orthorhombic Au2Sn (Cmc21) was studied in r2SCAN+SOC, where its formation energy equals 0.0 eV per atom.
triclinic CaMnBr5Cl (P1) was studied in rVV10, where its net magnetic moment equals 0.4 μB per atom.
Within DD-r2SCANH, cubic K2SCl6 (Fm-3m) is found to have a calculated smallest direct gap of 3.882 eV.
Within EAM (force field), monoclinic Pt4Ag (C2/m) is found to have a volume of 15 Å³ per atom.
FrScSe2 (P63/mmc) was studied in AM05+SOC, where its mean electron effective mass equals 0.55 electron masses.
tetragonal Hf3TaPd2 (P4mm) (at the lattice parameters of Hf3ZrPd2) was studied in GGA-PBEsol, where its calculated band gap equals 0.0 eV.
Within r2SCAN+D3(BJ), rhombohedral Sn3SSe5 (R3) ([1-100]–[11-20] shear strain: +3.6%) is found to have a lowest optical phonon at the zone centre (negative if imaginary) of 63.91 cm⁻¹.
Within GGA-PBEsol, rhombohedral NaTlBa2Br6 (R3) is found to have a calculated band gap of 4.0 eV.
Within r²SCAN, KLiO (Cmce) is found to have a lowest optical phonon at the zone centre (negative if imaginary) of 23.58 cm⁻¹, a mean electronic relative permittivity of 2.836 and a long-wavelength refractive index (mean over directions) of 1.684.
tetragonal Al3AsSb2 (I-4m2) (uniaxial strain ε = -1.5% along [001]) was studied in r2SCAN+rVV10, where its calculated band gap equals 1.3 eV.
monoclinic ordered In0.25Al0.75As0.5Sb0.25P0.25 (Pm) was studied in DFT-LDA, where its formation energy equals -0.3 eV per atom.
CaZrBi2 (C2/m) was studied in HSE, where its density of states within about 0.4 eV of the Fermi level equals 0.207 states/eV per atom.
hexagonal SrPdO3 (P63mc) was studied in GGA-PBEsol, where its formation energy equals -1.5 eV per atom.
ilmenite-type MnNiO3 (R-3) was studied in HSE, where its volume equals 9 Å³ per atom.
tetragonal ordered Sn0.1Ge0.3Si0.6 (I-4m2) was studied in GGA-PBEsol, where its volume equals 22 Å³ per atom.
Within r2SCAN+D3(BJ)-ATM, monoclinic YScIn2N4 (C2/m) is found to have a volume of 13 Å³ per atom.
Pt5S3Se5Te2 (P3m1) (at 2 GPa) was studied in rVV10, where its density of states within about 0.4 eV of the Fermi level equals 0.320 states/eV per atom.
Within TPSS, orthorhombic AuSi (Pnma) is found to have a density of states within about 0.2 eV of the Fermi level of 0.433 states/eV per atom.
rhombohedral Ag3SF (R3) was studied in r²SCAN (remark: doubtful), where its static dielectric constant equals 12.
half-Heusler CuMgBi (at a pressure of 3 GPa) was studied in CHGNet 0.3.0 (machine-learned potential), where its lowest optical phonon at the zone centre (negative if imaginary) equals 89.06 cm⁻¹.
tetragonal La3Zn2 (I4/mmm) was studied in r²SCAN, where its formation energy equals -0.3 eV per atom.
monoclinic AlNb2MoW2 (C2/m) was studied in HSEsol, where its density of states within about 0.4 eV of the Fermi level equals 0.556 states/eV per atom and its energy of mixing from AlNb2Mo3 and AlNb2W3 in the Cmmm structure equals 11.66 meV/atom.
Within GGA-PBEsol, monoclinic ordered In0.25Al0.5Ga0.25As0.25P0.75 (Pm) is found to have a lowest optical phonon at the zone centre (negative if imaginary) of 59.33 cm⁻¹.
orthorhombic In3SbS2 (Fmmm) was studied in r²SCAN, where its lattice constant a equals 5.888 Å, its lattice constant b equals 5.890 Å, its lattice constant c equals 17.00 Å, its density equals 5.973 g/cm³, its mean distance to the nearest neighbour equals 2.721 Å and its mean distance from S to its 6 nearest neighbours equals 2.889 Å.